- atomistic model 2 of the all-amorphous SiO₂-on-InGaZnO₄ stack, In atom (bonded to 6 O at 2.05 to 2.33 Å; 4.0 Å from the defect's centre; 1.7 Å into the amorphous InGaZnO4 from the interface) at N on O's site with added H (charge +5; spin moment 1 μB; 0.9 Å into the amorphous InGaZnO4 from the interface) in a stack: DFT-HSE06 (remark: one small model of the interface; includes a wider rearrangement of the stack; an unsure alignment; atoms move off their sites) ground-state intrinsic atomic orbital charge q_IAO of In 1.27 e